monocation [InBr2(H2O)4]⁺ in water solution, octahedral coordination, spin singlet / ωB97M-V/SMD//B3LYP-D4 with 12 explicit outer waters / combined IAO charge of all outer-sphere H2O molecules: 0.57 e
aqueous [Sb(C2H4NO2)(OH)5]⁻, octahedral, singlet, ligand bound by 1 amine N; ligand, in any protonation state: glycinate / ωB97M-V/SMD//B3LYP-D4 with 12 explicit outer waters / combined IAO charge of all outer-sphere H2O molecules: -0.28 e
monoanion [MoO3(C6H5O3)(H2O)]⁻ in water solution, octahedral, singlet, ligand bound by 1 carbonyl O and 1 phenolic O; ligand, in any protonation state: maltolate / ωB97M-V/SMD//B3LYP-D4 with 12 explicit outer waters / combined IAO charge of all outer-sphere H2O molecules: -0.31 e
aqueous [Ge(C6H5O3)(OH)3(H2O)] complex, octahedral, singlet, ligand bound by 1 carbonyl O and 1 phenolic O; ligand, in any protonation state: maltolate / ωB97M-V/SMD//B3LYP-D4 with 12 explicit outer waters / combined IAO charge of all outer-sphere H2O molecules: -0.16 e
monoanion [Co(C6H6NO6)(H2O)2]⁻ in water solution, octahedral, quartet, ligand bound by 1 amine N and 3 carboxyl O; ligand, in any protonation state: nitrilotriacetate / ωB97M-V/SMD//B3LYP-D4 with 12 explicit outer waters / combined IAO charge of all outer-sphere H2O molecules: -0.30 e
aqueous [RuO(C2O4)(H2O)3] complex, octahedral, triplet, ligand bound by 2 carboxyl O; ligand, in any protonation state: oxalate / ωB97M-V/SMD//B3LYP-D4 with 12 explicit outer waters / combined IAO charge of all outer-sphere H2O molecules: 0.22 e
monoanion [CuI2(H2O)2]⁻ in water solution, four-coordinate tetrahedral, total spin 0 / ωB97M-V/SMD//B3LYP-D4 with 12 explicit outer waters / combined IAO charge of all outer-sphere H2O molecules: -0.08 e
aqueous [Cu(C10H13N2O8)(H2O)]²⁻, tetrahedral, singlet, ligand bound by 1 amine N and 2 carboxyl O, protonated at amine N; ligand, in any protonation state: ethylenediaminetetraacetate / ωB97M-V/SMD//B3LYP-D4 with 12 explicit outer waters / combined IAO charge of all outer-sphere H2O molecules: -0.64 e
aqueous [Zr(C4H4O5)(OH)2(H2O)2] complex, pentagonal bipyramidal, singlet, ligand bound by 1 alcohol OH and 2 carboxyl O, protonated at coordinated alcohol O; ligand, in any protonation state: L-malate / ωB97M-V/SMD//B3LYP-D4 with 12 explicit outer waters / combined IAO charge of all outer-sphere H2O molecules: 0.05 e
monocation [Hf(H3SiO4)(OH)2(H2O)3]⁺ in water solution, octahedral, singlet, ligand bound by 1 O, protonated at O ×3; ligand, in any protonation state: silicate / ωB97M-V/SMD//B3LYP-D4 with 12 explicit outer waters / combined IAO charge of all outer-sphere H2O molecules: 0.48 e
monocation [Fe(C2H7NO)(OH)(H2O)2]⁺ in water solution, trigonal bipyramidal, quintet, ligand bound by 1 alcohol OH and 1 amine N, protonated at coordinated alcohol O; ligand, in any protonation state: ethanolamine / ωB97M-V/SMD//B3LYP-D4 with 12 explicit outer waters / combined IAO charge of all outer-sphere H2O molecules: 0.06 e